Calculated properties

We ran HSE06-D3//r2SCAN+rVV10 on PO(OMe)3 adsorbed on α-cristobalite SiO2(101) with 4.9 single silanols per nm² (molecular adsorption, coverage 0.61 nm⁻²) (remark: the same calculation in r2SCAN+rVV10 missed its lab check) and found that its adsorption energy (negative if bound) is -1.09 eV.
When atomic O adsorbed on amorphous Si3N4 with 4.3 F and 4.3 NH per nm² (coverage 0.86 per nm²) is calculated with HSE06-D3//r2SCAN+rVV10 (remark: not checked against measurements; one small patch, and a learned potential made the glass; the surface is metastable, as it has a lower form; a bond of the surface opens), the adsorption energy (negative if bound) is -5.48 eV and the adsorption energy (against half a free O2 molecule) is -2.77 eV.
When acetic acid adsorbed on Ge(100)-(2×1), with one H on each dimer atom (molecular adsorption, coverage 0.78 nm⁻²) is calculated with RPBE-D3//r2SCAN+rVV10 (remark: not checked against measurements), the adsorption energy (negative if bound) is -0.29 eV.
When EtSH adsorbed on hydroxylated anatase TiO2(001), with 4.7 terminal OH per nm² (coverage 0.78 per nm², intact) is calculated with r2SCAN+rVV10 (remark: not checked against measurements; the real surface's reconstruction is left out), the adsorption energy (negative if bound) is -0.68 eV.
We ran r2SCAN+rVV10 on HfCp(NMe2)3 adsorbed on a free monolayer of MoS2, with one top S in 16 missing (molecular adsorption, coverage 0.72 nm⁻²) (remark: not checked against measurements; the gap nearly closes, so it's sensitive to the cell and method) and found that its adsorption energy (negative if bound) is -0.86 eV.
We ran rev-vdW-DF2//r2SCAN+rVV10 on SiMe3(OH) adsorbed on hydroxylated α-Al2O3(0001), with 15.3 bridging OH per nm² (molecular adsorption, coverage 0.73 nm⁻²) (remark: not checked against measurements) and found that its adsorption energy (negative if bound) is -0.88 eV.
When Hf(MeCp)2Me(OMe) adsorbed on Si(100)-(2×1), with one H on each dimer atom (molecular adsorption, coverage 0.42 nm⁻²) is calculated with ωB97M-V//r2SCAN+rVV10 (remark: not checked against measurements), the adsorption energy (negative if bound) is -0.80 eV.
We ran vdW-DF2 on MoF6 on (1×1)-H/Ru(0001), H at fcc sites (molecular adsorption, coverage 0.99 nm⁻²) (remark: not checked against measurements) and found that its adsorption energy (negative if bound) is -0.62 eV.
We ran optB88-vdW//rev-vdW-DF2 on adsorbed AlF3 on Mo(321) (remark: the same calculation in rev-vdW-DF2 missed its lab check) and found that its adsorption energy (negative if bound) is -2.66 eV and its formation energy (against Al(s), HF(g) and H2(g)) is -6.72 eV.
When HexSH adsorbed on amorphous HfO2 with 6.7 OH per nm² (molecular adsorption, coverage 0.84 nm⁻²) is calculated with r2SCAN+rVV10 (remark: not checked against measurements; one small patch, and a learned potential made the glass), the adsorption energy (negative if bound) is -1.24 eV.